Computed values

BaSi$_{2}$(10$\bar{1}$1) surface (P6/mmm), 11.6 Å film | DFT-PBEsol | computed energy gap 0.00 eV [measured: bulk BaSi2 (orthorhombic BaSi2 type, Pnma): band gap = 1.3 eV (300 K, indirect)]
Ru$_{7}$Rh (P$\bar{6}$m2), Mn on the Ru site (site 4 of 4), 3.57% Mn | DFT-PBEsol | density of electronic states g(E) within roughly 0.4 eV on either side of the Fermi level 0.875 states/eV per atom | spin polarisation of the electronic states near the Fermi level 0.68 % | net spin magnetic moment per cell 1.011 μ_B | maximum local spin moment 1.482 μ_B
AgP$_{2}$F$_{12}$ (P$\bar{1}$), nanosheet, 1 layer | rVV10 | formation energy -2.25 eV per atom
CaRuGa$_{2}$(100) surface (Pnma), 3.7 Å film | r2SCAN+SOC | WF 3.88 eV